formula & system & theory & remark & E^f at the electrode EF against elemental hcp Mg and hcp Hf [eV] \\
\hline
Hf site occupied by Mg in a stack of amorphous HfO2 between two TiN(001) contacts & d = 2.4 Å from the electrode's outermost plane, interface 1, 1 N + 5 O coordination, 8.6×10¹³ cm^-2 & DFT (PBEsol) & one site in one model; not checked against measurements & 0.91 \\